First-principles data

Within r2SCAN meta-GGA, vacancy-assisted Mn migration in NiAl (nickel monoaluminide) (Pm3̄m) (replacing nickel, with a nickel-site vacancy as its partner) (remark: not checked against measurements) is found to have an E_b(solute–vacancy), with E_b > 0 for attraction of 0.09 eV.

Within DD-r²SCAN, F substituting for O complexed with N substituting for O in C-type yttria (charge-state-specific ground-state geometry) (remark: not checked against measurements) is found to have a relaxation volume of the defect with charge 0 of 3.8 Å3, a lower bound over defect orientations of the formation energy change per unit tensile biaxial strain in the (001) plane, defect charge 0 of -39 meV/%, an upper bound over defect orientations of the formation energy change per unit tensile biaxial strain in the (001) plane, defect charge 0 of -34 meV/%, a dE_f/dε for uniaxial stress ∥ [110] (ε > 0 in tension, q = 0, min. over orientations) of -32 meV/% and a highest slope of formation energy vs. tensile strain among defect orientations, uniaxial stress along [110], charge 0 of 1 meV/%.

Within B2GP-PLYP-D3(BJ)//ωB97X-D3(BJ), the gas-phase dissociative ionization e⁻ + MoCl(OMe) → Mo(OMe)⁺ + Cl + 2 e⁻ (remark: not checked against measurements) is found to have a thermodynamic threshold (T = 0 K) of 11.40 eV.

the gas-phase reaction Al(CH3CH(CH2)CH3)F2 → AlHF2 + CH3C(CH2)CH3 was studied in ωB97M(2)//PBE0-D3(BJ) (remark: not checked against measurements), where its molar reaction enthalpy at 298 K equals 111.5 kJ/mol.